The Ca–Ca complex (Ca<sub>Al</sub>–Ca<sub>Al</sub>) in AlN (charge -1, spin 1/2, about Cs symmetry, nucleus: Al with 4 N at 1.84 to 1.89 Å, 1.84 Å from the atom with the most spin, mean of 2 alike) was studied in DD-PBE0 on HSE06 geometries (remark: the isotropic part lacks core polarization), where its isotropic component of the aluminum-27 hyperfine interaction equals -28.8 MHz and its axial part b of the aluminum-27 hyperfine interaction (A∥ = A<sub>iso</sub> + 2b) equals 0.97 MHz.
Co on Al's site in alpha-Al2O3 (R-3c) (charge -2, spin 1, about C3 symmetry, nucleus: Al with 6 O at 1.90 to 1.93 Å, 2.6 Å from the atom with the most spin) was studied in r²SCAN on HSE06 geometries (remark: the isotropic part lacks core polarization), where its isotropic component of the aluminum-27 hyperfine interaction equals -1.44 MHz and its axial part b of the aluminum-27 hyperfine interaction (A∥ = A<sub>iso</sub> + 2b) equals 0.98 MHz.